DFT results

Formula, Space group, Theory, Remark, Energy of mixing from GaAl3N4 and BAl3N4 in the Cm structure [meV/atom]
GaBAl6N8, Cm, PET-OMAD-S (machine-learned potential), doubtful: the cell and its end members may not have kept one structure, 10.25